{"formula": "bilayer of GaSe-type In2SSe (S-In-In-Se from the bottom) in AbbA CbbC stacking", "case": "sites labeled bottom to top, uppercase for anions and lowercase for cations", "xc": "rev-vdW-DF2 with spin-orbit coupling", "remark": "not checked against measurements", "theoretical bandgap energy [eV]": 1.02}
{"formula": "polar orthorhombic (Pca21) HfO2 with Ti on 12.5% of the cation sites", "case": "(001) film at +2% biaxial strain, one quasi-random Hf28Ti4O64 cell, uniform polarization reversal with the polar and spacer layers swapping roles", "xc": "HSE06 on r²SCAN+rVV10 geometries", "theoretical bandgap energy (at the transition state) [eV]": 4.66}
{"formula": "perovskite CaTiO3 supercell of 8 formula units with 2 Ca replaced by Nd and another 1 Ca removed", "case": "most stable arrangement identified, unstressed, Pmm2 (No. 25)", "xc": "DD-PBE0 on r²SCAN+rVV10 geometries", "remark": "not checked against measurements; 4f levels left out", "theoretical bandgap energy [eV]": 4.00}
{"formula": "selenium-substituted monoclinic HfO2, space group P21/c, with Se on 6.25% of anion sites", "case": "variable-cell relaxation to zero stress, Hf32O60Se4 supercell", "xc": "hybrid DFT (HSE06)", "remark": "not checked against measurements", "theoretical bandgap energy (counting any defect levels) [eV]": 4.22}